Simulation summary

With r2SCAN+rVV10, we obtain for the band of the Si-H stretch of SiH bonded to Ge and two Si (one mode per cell) at the reacting site after the step SiH2Cl2(g) → SiHCl2* + H* (at the two atoms of one dimer (bare Si and bare Si)) on clean Si0.75Ge0.25(001) (2 × 1) (supercell cross-section 2.4 nm²) (remark: not checked against measurements; the product may have lower forms) an IR intensity per cell with the field normal to the surface of 9.7 km/mol.
With transition-state theory on RPBE//r2SCAN+rVV10, we obtain for the reaction AlCH3(g) + H* → AlH(CH3)* (insertion in a surface bond) at a surface N atom on InN (000-1) face covered with adsorbed hydrogen (θ_H = 0.75 ML, cell area 1.30 nm²) (remark: not checked against measurements) a log10 of the surface reaction rate constant in s⁻¹, starting from the adsorbed state, at 400 °C of -0.9, a log10 of the surface reaction rate constant in s⁻¹, starting from the adsorbed state, at 550 °C of 1.5 and a log10 of the surface reaction rate constant in s⁻¹, starting from the adsorbed state, at 700 °C of 3.2.
With DFT-r2SCAN, we obtain for Ta_Hf near the a-HfO2/a-SiO2 interface (0.1 Å into the amorphous HfO2 from interface 2, at a site bonded to 7 O, Fermi level at the VBM of amorphous HfO2, against bcc Ta and hcp Hf) (remark: one site in one model; includes a wider rearrangement of the stack; not converged with the cell's size; not checked against measurements) an E^f (q = -2) of 10.48 eV, an E^f (q = -3) of 14.32 eV and an E^f (q = -4) of 18.94 eV.
Calculations on a Ga atom (bonded to 4 O; 3.92 Å from the defect) at an O vacancy (charge +2; the missing O was bonded to 4 In; nearest metals In at 2.3 Å, In at 2.5 Å, In at 2.6 Å, Zn at 3.2 Å and In at 3.4 Å) in a-In–Ga–Zn–O with cation ratio In:Ga:Zn = 4:2:3 with HSE06 on r2SCAN geometries (remark: such values missed their lab check; a learned potential made the glass) yield a NQCC C_Q for Ga-71 of -14.4 MHz.
Calculations on the decomposition of TiI4* to TiI3* + I* over aluminum-terminated Al3Ti(110) with preadsorbed hydrogen (17.1 atoms/nm²) (cell cross-section 1.4 nm^2) with harmonic transition-state theory on rev-vdW-DF2 (remark: this method missed its lab check on clean surfaces' barriers; the surface itself rearranges; the layer rearranges into a higher form than its reference, and a lower one may exist; an adsorbed state may be short-lived; it may split as it lands; the search may have missed a lower arrangement of the layer; may be too fast, as any rise to the separated fragments isn't counted) yield a log10 kf(200 °C) in s⁻¹ of 10.7, a log10 kf(300 °C) in s⁻¹ of 11.0 and a log10 kf(400 °C) in s⁻¹ of 11.2.
With HSE06+D3(BJ)//r2SCAN+rVV10, we obtain for a single Ta atom adsorbed on monolayer 1T-SnS2 (adsorbate–surface reactions permitted) (remark: the same calculation in r2SCAN+rVV10 missed its lab check; it reacts with the surface, and a lower structure may well be missing; the program warned about an electronic state) an Eb = E_slab + E_atom − E_slab+atom of 7.01 eV.
With PBE0-D3(BJ)/SMD//B3LYP-D4, we obtain for the aqueous cleavage of the Ge-O bond of GeH(SiH3)2-OH (a cluster model of SiGe) by H2O2 (keeping its O-O bond) (3 further explicit waters, etchant at 1 mol/L, direct path with no adduct) (remark: this method missed its lab check; the change with temperature is unreliable) a log10(k_Eyring/s⁻¹) per bond at 80 °C with 1 mol/L etchant of -0.8.
With r2SCAN+rVV10, we obtain for cadmium-doped wurtzite ZnS (41.7% of cation sites) (zero pressure, single Zn28Cd20S48 SQS realization, uniform (no nucleation or domain walls) switching through the layered hexagonal structure) (remark: this method missed its lab check; real films switch at far lower fields) an intrinsic coercive field from the maximum slope of the switching path, forward of 32.6 MV/cm and an intrinsic coercive field from the maximum slope of the switching path, backward of 33.0 MV/cm.
With ωB97M-V/SMD//B3LYP-D4, we obtain for aqueous-phase Al–N bond scission by HF + H3O⁺ in the AlN model cluster AlF2(H2O)-NHAl(OH)2(H2O) (reactants plus 3 explicit H2O, preformed etchant complex conc. 1 M, incoming group attaches to the metal first) (remark: this method missed its lab check; includes the metal's uptake of water; the metal may hold too few waters; forms with a further bridge, which can be much lower, were left out) a reactant complex (RC) electronic energy relative to infinitely separated reactants of -145.2 kJ mol⁻¹, an electronic energy of the first transition state (Al–F bond formation with hydrogen transfer) with respect to the isolated reactants of -135.9 kJ mol⁻¹, an electronic energy ΔE of the intact-bond intermediate with a new non-aqua ligand on the metal, measured from the isolated reactants of -182.7 kJ mol⁻¹, a relative electronic energy of TS2 (Al-N scission, separated reactants as zero) of -114.4 kJ mol⁻¹ and an E_elec(PC) rel. to isolated reactants of -237.2 kJ mol⁻¹.
Calculations on a Zn atom (with a share of the trapped electrons; neighbours O at 2.00, 2.08 and 2.24 Å; nearest metal Zn at 2.42 Å; 2.84 Å from the defect) at an O vacancy holding one H (charge -1; as H on metal; the missing O was bonded to 1 Ga and 2 Zn; nearest metals Ga at 1.7 Å, Zn at 2.0 Å, Zn at 2.3 Å, Zn at 2.8 Å and Ga at 3.6 Å) in amorphous ternary oxide containing gallium and zinc in a mole ratio of 1 to 1 with r2SCAN ΔSCF (remark: not checked against measurements; a learned potential made the glass; it may ionize in a larger cell; metals trap two of the electrons; without the cell's charged background, about 0.2 eV higher per unit of positive charge) yield a Zn 2p BE shift vs. mean Zn BE of the defect-free film of -0.21 eV.
With LAK on r2SCAN geometries, we obtain for an In atom (neighbours O at 2.07, 2.11, 2.12, 2.14 and 2.53 Å; nearest metal Ga at 3.05 Å; 4.14 Å from the defect) at an O vacancy with one H 2.1 Å away (charge 0; as H on metal; the missing O was bonded to 1 In, 1 Ga and 2 Zn; the metals nearest to the vacant site are Zn at 1.6 Å, Zn at 1.9 Å, In at 2.2 Å, Ga at 3.0 Å and Ga at 3.5 Å) in a-In–Ga–Zn–O with cation ratio In:Ga:Zn = 1:1:2 (remark: a learned potential made the glass; it may ionize in a larger cell; this form is never the stable one in HSE06) a s-channel spin population in the atom's projector augmented-wave sphere of 0.003 electrons, a l = 1 projected spin population in the atom's PAW augmentation sphere of 0.001 electrons and a d-orbital spin population in the atom's PAW sphere of 0.000 electrons.
Calculations on the dissociation step Al(N(CH3)2)3F(ad) → Al(N(CH3)2)3(ad) + F(ad) on the Al/Ru-terminated RuAl(110) slab with optB88-vdW//rev-vdW-DF2 (remark: the same calculation in rev-vdW-DF2 missed its lab check; a much lower path may exist) yield an intrinsic activation energy of the surface step, from the adsorbed reactant of 1.16 eV.